{"compound": "β-silicon nitride", "system": "Ge–Hf complex (Ge_Si–Hf_Si), M_tot = 1 μ_B at q = -1, M_tot = 0 μ_B at q = -2, metastable state at q = -2", "method": "DD-r2SCAN", "remark": "one charge is never the lowest (negative U)", "generalized coordinate change ΔQ, charge states -1/-2 [amu^½ Å]": 2.17, "largest atom displacement on changing charge state, -1/-2 [angstrom]": 0.22}
{"compound": "surface-fluorinated (1̄11)-oriented monoclinic HfO₂ (fluorine areal density 18.3 nm⁻²)", "system": "surface F atom (bonded to Hf; 0.5 Å below the adsorbate-free surface's top heavy atom) beside intact adsorbed BF3, adsorbed at a surface density of 0.76 × 10¹⁴ per cm²", "method": "r2SCAN ΔSCF on r2SCAN+rVV10 geometries", "remark": "its lab check passed, but had no case like this; the surface is metastable, as it has a lower form; a bond of the surface opens", "binding energy Eb of the fluorine 1s level with respect to the vacuum level of the surface without adsorbates (calibrated to one measured line) [eV]": 691.15}
{"compound": "hydroxylated α-Al2O3(0001), with 15.3 bridging OH per nm²", "system": "C atom (in C8H8O2Ru; bonded to H, 2 C and Ru; C-C 1.41 to 1.45 Å, C-Ru 2.19 Å; one of 2 alike) of the adsorbed product of the step Ru(chd)(CO)3 → Ru(chd)(CO)2* + CO (chd = 1,3-cyclohexadiene), coverage 0.73 per nm²", "method": "HSE06 ΔSCF on r2SCAN+rVV10 geometries", "remark": "not checked against measurements; the product may have lower forms", "core-level C 1s binding-energy shift (relative to C bonded to H, 2 C and Ru in gaseous Ru(chd)(CO)3, C-C 1.43 to 1.51 Å, C-Ru 2.22 Å) [eV]": -0.82}
{"compound": "the reaction Ru(acac)2(CO)2* → Ru(acac)2(CO)* + CO* on Ru(0001) precovered with 5.0 O per nm²", "system": "1.59 nm² cell, acac: acetylacetonate", "method": "RPBE//rev-vdW-DF2", "remark": "any barrier to entering the layer is left out", "transition-state energy relative to the gas-phase reactant [eV]": 1.29}
{"compound": "anatase titania", "system": "Zn-on-Ti substitution, charge -1, spin 1/2, about C2v symmetry, nucleus: Zn with 6 O at 2.01 to 2.21 Å, part of the defect, 2.21 Å from the atom with the most spin", "method": "HSE06 hybrid DFT", "remark": "this charge is never the stable one; the isotropic part lacks core polarization", "⁶⁷Zn isotropic hyperfine interaction A_iso [MHz]": -5.87, "axial hyperfine parameter b(⁶⁷Zn) (where A∥ = a + 2b) [MHz]": -0.55}
{"compound": "tantalum mononitride", "space_group": "P6̄2m", "system": "Ru-on-Ta substitution, energetically preferred site among the inequivalent ones", "method": "PBEsol on r2SCAN geometries", "remark": "not checked against measurements; may not be converged with the cell's size", "dissolution energy of Ru with elemental bulk Ru and Ta as reference states [eV]": 3.28}
{"compound": "thermal atomic layer deposition of iridium on Ir(211) from iridium acetylacetonate (Ir(acac)3) and HCOOH", "system": "doses: 10 Pa for 2 s then 100 Pa for 10 s, with 5 s purges, acac: acetylacetonate", "method": "a mean-field microkinetic model on rev-vdW-DF2 (worse than guessing on published processes)", "remark": "this model missed its lab check; every site acts as a step edge in the model; the model has no sink for the precursor's carbon, so any that stays limits growth; no growth of Ir, with solid C favoured; that may be false, as this functional puts deposition too far uphill", "net areal density of Ir atoms added per cycle at 100 °C [atoms/nm²]": 0.00, "net areal density of Ir atoms added per cycle at 200 °C [atoms/nm²]": 0.013}
{"compound": "quartz (silicon dioxide)", "space_group": "P3₂21", "system": "S–Zr complex (S_O–Zr_Si), M_tot = 1 μ_B at q = +3, M_tot = 0 μ_B at q = +2, metastable state at q = +3", "method": "DD-r2SCAN", "remark": "it has rearranged away from the named sites; an unsure charge correction; such values missed their lab check", "luminescence band width at 0 K for capture of an electron by the defect with charge +3 [eV]": 0.66}
{"compound": "CH2CH2OH adsorbed on Mo(110) precovered with 1.1 PhMe per nm²", "system": "surface cell area 1.75 nm²", "method": "rev-vdW-DF2", "remark": "this method missed its lab check on clean surfaces; the clean surface was searched harder than the layer; the clean surface's cell may differ in width", "shift in adsorption energy vs. the clean surface (positive if weaker) [eV]": 0.12}
{"compound": "amorphous indium-gallium oxide (1:1 In:Ga)", "system": "O atom (bonded to 1 In and 2 Ga; 1.54 Å from the defect) at interstitial H (charge -1; as a hydroxyl; nearest metals Ga at 2.5 Å, In at 2.5 Å, In at 2.7 Å, In at 2.7 Å and In at 2.8 Å)", "method": "r2SCAN meta-GGA", "remark": "such values missed their lab check; a learned potential made the glass; it may ionize in a larger cell; metals trap two of the electrons, and in HSE06 such forms are almost never as stable as charge +1; includes a lasting rearrangement of the glass; the sign means little, as η is near 1", "oxygen-17 quadrupolar coupling C_Q [MHz]": -3.33, "asymmetry parameter η of the electric field gradient tensor": 0.94}
{"compound": "clean MgO(100)", "system": "reaction Mg* + 2 HCl(g) + 2 NMe3(g) → Mg vacancy holding 2 H + MgCl2(NMe3)2(g) at a top Mg atom (originally bonded to 5 O), 1.41 nm² surface cell", "method": "rev-vdW-DF2//r2SCAN+rVV10", "remark": "not checked against measurements", "overall reaction energy per atom removed [eV]": -1.38}
{"compound": "AlCl₃ coadsorbed with a pre-existing acetylacetonate adlayer (2.5 acac per nm²) on an Al/Sc-terminated Al₃Sc(111) slab", "system": "2.03 nm² cell, acac: acetylacetonate", "method": "RPBE//rev-vdW-DF2", "remark": "the same calculation in rev-vdW-DF2 missed its lab check on clean surfaces; the layer rearranges into a higher form than its reference, and a lower one may exist", "adsorption energy E_ads (negative = bound) [eV]": -0.59}
{"compound": "Sn on Ga's site with added H near the interface of amorphous Al2O3 on β-Ga2O3(-201)", "system": "7.0 Å into β-Ga₂O₃ from interface 1", "method": "r2SCAN meta-GGA", "remark": "one site in one model; shallow levels aren't counted; its depth differs with its charge", "stable charge across the gap of β-Ga2O3 [e]": 2}
{"compound": "gallium(III) nitride", "system": "Sc–F complex (Sc_Ga–Fᵢ), M_tot = 0 μ_B at q = +1, M_tot = 1 μ_B at q = 0", "method": "DD-r2SCAN", "remark": "the same atoms are lower as another defect; one charge is never the lowest (negative U); one vibration describes it poorly; from an extrapolated curve; such values missed their lab check", "dimensionless Huang–Rhys coupling constant S for the defect relaxing in charge state +1 from its charge 0 geometry": 54, "dimensionless Huang–Rhys coupling constant S for the defect relaxing in charge state 0 from its charge +1 geometry": 110}
{"compound": "bromellite (beryllia)", "system": "B–F complex (B_Be–F_O), energetically preferred configuration in each charge state", "method": "HSE06 hybrid DFT", "remark": "not checked against measurements", "E_f(strained) − E_f(unstrained) for q = -1 at EF = E_VBM, hydrostatic ΔV/V0 = -1.5% [meV]": 227, "E_f(strained) − E_f(unstrained) for q = -1 at EF = E_VBM, hydrostatic ΔV/V0 = +1.5% [meV]": -228, "ΔE_form (-2% biaxial strain, (001) plane, q = -1, EF at VBM) [meV]": 475, "ΔE_form (+2% biaxial strain, (001) plane, q = -1, EF at VBM) [meV]": -710, "formation enthalpy change of the defect in charge state -1 with uniaxial loading along [100] to -1% strain, preferred orientation, Fermi energy at the valence-band edge [meV]": 67, "formation enthalpy change of the defect in charge state -1 with uniaxial loading along [100] to +1% strain, preferred orientation, Fermi energy at the valence-band edge [meV]": -150}
{"compound": "hydroxylated hexagonal La₂O₃(0001) at a coverage of 10.0 OH per nm²", "system": "band of the antisymmetric La-O stretch of OH bonded to three La (mixed with the bend of OH bonded to three La; 2 modes per cell) at the reacting site after the step O-H* + MoO2Cl2 → O-MoO2Cl* + HCl, cell area 1.2 nm²", "method": "rev-vdW-DF2", "remark": "not checked against measurements; one of several forms of this termination; the product may have lower forms; less sure, as it couples to atoms that were held", "per-cell infrared absorption intensity for light polarized normal to the surface [km/mol]": 1.2}